an isolated pair of neutral C and Ni atoms, lowest electronic state found, spin-unrestricted by scalar-relativistic r²SCAN → mean-square total spin ⟨S²⟩ at a distance of 0.1 Å 2.01, mean-square total spin ⟨S²⟩ at a distance of 0.125 Å 2.02, mean-square total spin ⟨S²⟩ at a distance of 0.15 Å 2.03, mean-square total spin ⟨S²⟩ at a distance of 0.2 Å 2.04, mean-square total spin ⟨S²⟩ at a distance of 0.25 Å 2.05, mean-square total spin ⟨S²⟩ at a distance of 0.3 Å 2.04
two-atom system of uncharged Ar and Tl in free space, lowest electronic state found, spin-unrestricted by scalar-relativistic r²SCAN → mean-square total spin ⟨S²⟩ at a distance of 0.3 Å 0.75, mean-square total spin ⟨S²⟩ at a distance of 0.35 Å 0.75, mean-square total spin ⟨S²⟩ at a distance of 0.4 Å 0.75, mean-square total spin ⟨S²⟩ at a distance of 0.45 Å 0.76, mean-square total spin ⟨S²⟩ at a distance of 0.5 Å 3.76, mean-square total spin ⟨S²⟩ at a distance of 0.6 Å 3.75
two-atom system of uncharged H and Y in free space, lowest electronic state found, spin-unrestricted by scalar-relativistic r²SCAN → mean-square total spin ⟨S²⟩ at a distance of 0.25 Å 6.00, mean-square total spin ⟨S²⟩ at a distance of 0.3 Å 6.00, mean-square total spin ⟨S²⟩ at a distance of 0.35 Å 2.41, mean-square total spin ⟨S²⟩ at a distance of 0.4 Å 2.21, mean-square total spin ⟨S²⟩ at a distance of 0.45 Å 2.06, mean-square total spin ⟨S²⟩ at a distance of 0.5 Å 2.02
two-atom system of uncharged Ga and Cd in free space, lowest electronic state found, spin-unrestricted by scalar-relativistic r²SCAN → mean-square total spin ⟨S²⟩ at a distance of 2.2 Å 0.76, mean-square total spin ⟨S²⟩ at a distance of 2.4 Å 0.76, mean-square total spin ⟨S²⟩ at a distance of 2.6 Å 0.76
two-atom system of uncharged As and In in free space, lowest electronic state found, spin-unrestricted by scalar-relativistic r²SCAN → mean-square total spin ⟨S²⟩ at a distance of 0.7 Å 0.73, mean-square total spin ⟨S²⟩ at a distance of 0.8 Å 0.00, mean-square total spin ⟨S²⟩ at a distance of 0.9 Å 0.00, mean-square total spin ⟨S²⟩ at a distance of 1 Å 0.00, mean-square total spin ⟨S²⟩ at a distance of 1.1 Å 0.00, mean-square total spin ⟨S²⟩ at a distance of 1.2 Å 0.00
two-atom system of uncharged As and Rh in free space, lowest electronic state found, spin-unrestricted by scalar-relativistic r²SCAN → mean-square total spin ⟨S²⟩ at a distance of 0.3 Å 6.01, mean-square total spin ⟨S²⟩ at a distance of 0.35 Å 0.00, mean-square total spin ⟨S²⟩ at a distance of 0.4 Å 0.00, mean-square total spin ⟨S²⟩ at a distance of 0.45 Å 0.00, mean-square total spin ⟨S²⟩ at a distance of 0.5 Å 2.01, mean-square total spin ⟨S²⟩ at a distance of 0.6 Å 2.01
two-atom system of uncharged Ca and Sr in free space, lowest electronic state found, spin-unrestricted by scalar-relativistic r²SCAN → mean-square total spin ⟨S²⟩ at a distance of 0.6 Å 0.00, mean-square total spin ⟨S²⟩ at a distance of 0.7 Å 2.00, mean-square total spin ⟨S²⟩ at a distance of 0.8 Å 2.01, mean-square total spin ⟨S²⟩ at a distance of 0.9 Å 6.01, mean-square total spin ⟨S²⟩ at a distance of 1 Å 6.02, mean-square total spin ⟨S²⟩ at a distance of 1.1 Å 6.01
an isolated pair of neutral Se and Bi atoms, lowest electronic state found, spin-unrestricted by scalar-relativistic r²SCAN → mean-square total spin ⟨S²⟩ at a distance of 1.4 Å 0.76, mean-square total spin ⟨S²⟩ at a distance of 1.5 Å 0.76, mean-square total spin ⟨S²⟩ at a distance of 1.6 Å 0.76, mean-square total spin ⟨S²⟩ at a distance of 1.8 Å 0.76, mean-square total spin ⟨S²⟩ at a distance of 2 Å 0.76, mean-square total spin ⟨S²⟩ at a distance of 2.2 Å 0.76